DFT results

HSE06 run on monoclinic HfO2 (P21/c), Os on Hf's site, net spin 1 μB at charge +3 and 2 μB at charge +2 (remark: the host also self-traps holes; such energies were too low in their lab check) finished: vertical photoionization energy (hole release from charge +3) = 1.34 eV